Computed values

MgNbRh2 in Fm-3m, no. 225 by r2SCAN -> N(EF) 0.77 per eV per atom
ScZr4As5 in Immm, no. 71 by r2SCAN -> N(EF) 0.46 per eV per atom
Rh4Sn3Te in Pm, no. 6 by r2SCAN -> N(EF) 0.22 per eV per atom
Cu2AuGa in P4/mmm, no. 123 by r2SCAN -> N(EF) 0.28 per eV per atom
NbPd6Ga in P4/mmm by r2SCAN -> N(EF) 0.20 per eV per atom
Mg2Pd5GeSi2 in P4/mbm, no. 127 by r2SCAN -> N(EF) 0.36 per eV per atom
CaPd4CuSn2 in R-3m, no. 166 by r2SCAN -> N(EF) 0.42 per eV per atom
Y5Fe2 in C2/c, no. 15 by r2SCAN -> N(EF) 1.11 per eV per atom
Y3AuAl3Sn2 in P-62m by r2SCAN -> N(EF) 0.45 per eV per atom
Sc4Pd2CuAg in R-3m, no. 166 by r2SCAN -> N(EF) 0.70 per eV per atom
SrMgIrZn in R3m, no. 160 by r2SCAN -> N(EF) 0.48 per eV per atom
BaMg9Au2 in I41/amd by r2SCAN -> N(EF) 0.48 per eV per atom